Computed values

harmonic transition-state theory on RPBE//rev-vdW-DF2 gives the reaction TaCp2(NH)* + H* → TaCp(NH)* + CpH* on N-terminated ε-TaN(10-11) (remark: the barrier may be far too high, as the path may not begin at the reactant's lowest pose; the path's real top is probably higher; only an estimate, as no saddle converged) a log10 of the forward rate coefficient in s⁻¹ per surface site at 200 °C, for unit coverages of the reactants of -0.2, a log10 of the forward rate coefficient in s⁻¹ per surface site at 300 °C, for unit coverages of the reactants of 2.7, a log10 of the forward rate coefficient in s⁻¹ per surface site at 400 °C, for unit coverages of the reactants of 4.8 and a log10 of the reverse rate constant in s⁻¹ at 300 °C, per site at unit coverages of -0.5.
ωB97X-D3(BJ) predicts that the product complex of the gas-phase protolysis Ir(MeCp)(chd) + HBr → Ir(chd)Br + MeCpH (singlet; MeCpH: 1-methylcyclopentadiene, chd: 1,3-cyclohexadiene) has a r_Ir–C (bond cleaved in the reaction) of 2.14 Å, a MBO of the Ir–C bond that breaks in the reaction of 2.19, a r_H–Br (bond cleaved in the reaction) of 2.63 Å, a MBO of the H–Br bond that breaks in the reaction of 0.00, an Ir-Br internuclear distance for the bond formed in going from reactants to products of 2.51 Å and a Mayer bond order of the Ir–Br bond formed in the reaction of 0.72.
GGA-PBEsol predicts that a suspended (0001)-oriented film, 1.19 nm in thickness, of cobalt metal (space group P6₃/mmc, no. 194) (slab of 6 atomic layers, ordered F adlayer (9.6 atoms/nm²) on the top surface, 300 K, transport along [112̄0]) (remark: not checked against measurements) has a ballistic conductance per unit width G/W of 14.0 G₀/nm, a ballistic conductance per unit cross-sectional area of 0.913 ×10¹⁵ S/m², a ballistic conductance per unit area normalised by its bulk value of 0.818, a relative conductivity σ/σ_bulk (constant-τ approximation, same τ for both) of 0.715 and a relative contribution of the majority spin channel to the total ballistic conductance of 43 %.
r2SCAN+rVV10 on rev-vdW-DF2 geometries predicts that an ordered monolayer of the alcohol C8H18O (R-OH → RO* + H*, R = octyl, H* on a surface anion) on clean (101̄0) facet of GaN (2.43 × 10¹⁴ molecules/cm², 2 per cell) (remark: not checked against measurements) has a SAM formation energy per molecule vs the unfunctionalized surface and gas-phase precursor (negative if exothermic) of -3.14 eV.